First-principles data

glassy Si4O5N2, one He atom, min.-energy site, 1 cell, d(center–nearest atom) = 2.78 Å in pristine glass, min. contact d(He···O) = 2.80 Å / r2SCAN+rVV10 (remark: not checked against measurements; a learned potential made the glass) / solution energy (relative to the free gas, negative if bound): -0.03 eV / ZPE correction to E_sol: 0.02 eV
TiSi2 in Fddd, #70, Ni incorporated on the Si sublattice, chemical-potential range limited by precipitation of the pure elements or by vacancies forming spontaneously, without other compounds as competing phases / PBEsol on r2SCAN geometries (remark: not checked against measurements) / solution energy of Ni under Ti-rich conditions, relative to bulk Ni: 0.33 eV / solution energy of Ni under Si-rich conditions, relative to bulk Ni: 1.34 eV
added Ru atom in a-La2Si2O7, charge state +4, EF at midgap, averaged over the lowest-energy site of each cell / PBEsol on r2SCAN geometries (remark: not checked against measurements; a learned potential made the glass) / heat of solution relative to bulk Ru: 5.18 eV / solution energy relative to a free Ru atom: -2.59 eV
added K atom in a-TiSi2O6, charge state +1, EF at midgap, averaged over the lowest-energy site of each cell / HSE06 on r2SCAN geometries (remark: not checked against measurements; a learned potential made the glass) / solution energy relative to a free K atom: -4.33 eV
sp²-bonded a-BN, one NH3 molecule, min.-energy site, 1 cell, d(center–nearest atom) = 2.39 Å in pristine glass, min. contact d(N···B) = 1.55 Å / r2SCAN on r2SCAN+rVV10 geometries (remark: not checked against measurements; the glass is a bond-switching model; bonds of the glass change; for the intact gas, which may also react with the glass; counted from a lower form of the glass) / solution energy (relative to the free gas, negative if bound): -2.96 eV
single Pb atom inserted into an organosilicate glass network (SiCOH) with a 2:3 ratio of methyl groups to Si atoms, charge state +1, EF at midgap, averaged over the lowest-energy site of each cell / PBEsol on r2SCAN geometries (remark: not checked against measurements; the glass is a bond-switching model) / heat of solution relative to bulk Pb: 2.30 eV / solution energy relative to a free Pb atom: -1.04 eV
TaSi2 in P6222, Ni on Ta's site, rich limits set by the pure elements or spontaneous vacancies, ignoring other compounds / r²SCAN (remark: not checked against measurements) / solution energy of Ni under Ta-rich conditions, relative to bulk Ni: 2.47 eV / solution energy of Ni under Si-rich conditions, relative to bulk Ni: 1.09 eV
V in Im-3m, #229, N at a vacancy trap site, N adjacent to 5 V, relative to the vacancy-free host and N2 gas / r²SCAN (remark: not checked against measurements; run without spin, though r2SCAN would give the crystal moments; a site further from the vacancy may bind it more) / solution energy without ZPE correction: -0.52 eV / heat of solution with zero-point correction: -0.50 eV
amorphous HfAl2O5, one He atom, at one cell's lowest site, centred 2.24 Å from the nearest atom of the undisturbed glass, closest contact He to O 2.31 Å / r2SCAN+rVV10 (remark: not checked against measurements; a learned potential made the glass) / solution energy (relative to the free gas, negative if bound): 0.39 eV / ZPE correction to E_sol: 0.06 eV
TiAl3 in I4/mmm, #139, Li incorporated on the Al sublattice, most stable of the symmetry-inequivalent sites / RPBE on r2SCAN geometries (remark: not checked against measurements) / solution energy of Li relative to bulk Li and bulk Al: 1.06 eV
NiSi in Pnma, #62, Ti incorporated on the Ni sublattice / PBEsol on r2SCAN geometries (remark: not checked against measurements) / solution energy of Ti relative to bulk Ti and bulk Ni: 1.43 eV
a-SiOC (9 at.% C, H-free, Si42C10O64 supercell), one Ne atom, min.-energy site, 1 cell, d(center–nearest atom) = 2.92 Å in pristine glass, min. contact d(Ne···O) = 2.93 Å / r2SCAN+rVV10 (remark: not checked against measurements; the glass is a bond-switching model) / solution energy (relative to the free gas, negative if bound): -0.16 eV / ZPE correction to E_sol: 0.01 eV
an extra Co atom in hydrogenated amorphous silicon nitride (SiN:H) with 20% H, charge -1, Fermi level at mid-gap, mean over cells' lowest sites / r²SCAN (remark: not checked against measurements; the glass is a bond-switching model) / heat of solution relative to bulk Co: 1.67 eV / solution energy relative to a free Co atom: -2.96 eV
added Ru atom in a-Ga2O3, charge state +2, EF at midgap, averaged over the lowest-energy site of each cell / PBEsol on r2SCAN geometries (remark: not checked against measurements; a learned potential made the glass; charge or spin leaves the guest in some cells; an electronic state is unsure) / heat of solution relative to bulk Ru: 0.68 eV / solution energy relative to a free Ru atom: -7.09 eV
added Sb atom in a-SiO2, charge state +3, EF at midgap, averaged over the lowest-energy site of each cell / r2SCAN+rVV10 on r2SCAN geometries (remark: not checked against measurements; a learned potential made the glass) / heat of solution relative to bulk Sb: 7.15 eV / solution energy relative to a free Sb atom: 4.36 eV
TiN in Fm-3m, F trapped at a vacancy of Ti, F next to 3 Ti and 4 N, including the vacancy's formation, F taken from HF with release of H2, removed Ti referred to the pure element / r²SCAN (remark: not checked against measurements) / solution energy without ZPE correction: 6.27 eV / heat of solution with zero-point correction: 6.23 eV
Mo2C in Pbcn, Ru on Mo's site, rich limits set by the pure elements or spontaneous vacancies, ignoring other compounds / RPBE on r2SCAN geometries (remark: not checked against measurements) / solution energy of Ru under Mo-rich conditions, relative to bulk Ru: 0.82 eV / solution energy of Ru under C-rich conditions, relative to bulk Ru: 0.54 eV
W in Im-3m, #229, B interstitial defect, energetically favored site, boron surrounded by 6 W, supplied by B2H6 decomposition giving off H2 / r2SCAN+rVV10 on rescaled r2SCAN geometries (remark: the same calculation in r2SCAN missed its lab check on heats of solution) / solution energy without ZPE correction: 2.32 eV / ΔE_sol (with r2SCAN ZPE correction): 2.02 eV
densified vitreous SiO2, one N2 molecule, min.-energy site, 1 cell, d(center–nearest atom) = 2.97 Å in pristine glass, min. contact d(N···O) = 2.97 Å / r2SCAN on r2SCAN+rVV10 geometries (remark: not checked against measurements; the glass is a bond-switching model) / solution energy (relative to the free gas, negative if bound): -0.02 eV
TiAl in P4/mmm, #123, hydrogen trapped by the aluminum vacancy, Al vacancy creation plus H insertion beside 4 Ti, chemical potentials set by H2 gas and pure aluminum / r²SCAN (remark: not checked against measurements; run without spin, though r2SCAN would give the crystal moments) / solution energy without ZPE correction: 2.27 eV / heat of solution with zero-point correction: 2.31 eV
CuAl2 in I4/mcm, #140, Ti incorporated on the Al sublattice / RPBE on r2SCAN geometries (remark: not checked against measurements) / solution energy of Ti relative to bulk Ti and bulk Al: -0.19 eV
IrAl in Pm-3m, #221, fluorine trapped by the iridium vacancy, Ir vacancy creation plus F insertion beside 6 Al, chemical potentials set by F2 gas and pure iridium / r²SCAN (remark: not checked against measurements; the real crystal is probably full of vacancies, unlike this ideal one) / solution energy without ZPE correction: -0.84 eV / heat of solution with zero-point correction: -0.83 eV
TaC in Fm-3m, interstitial B, most stable site, B next to 3 C and 1 Ta, B taken from α-rhombohedral B / PBEsol on rescaled r2SCAN geometries (remark: not checked against measurements) / solution energy without ZPE correction: 3.68 eV
Si32C16O48H32 supercell representing OSG (SiCOH) with one CH2 bridge per three oxygen bridges, one triplet O2 molecule, min.-energy site, 1 cell, d(center–nearest atom) = 3.05 Å in pristine glass, min. contact d(O···H) = 2.65 Å / r2SCAN on r2SCAN+rVV10 geometries (remark: not checked against measurements; the glass is a bond-switching model; the search can miss sites where the gas takes an electron or reacts) / solution energy (relative to the free gas, negative if bound): -0.09 eV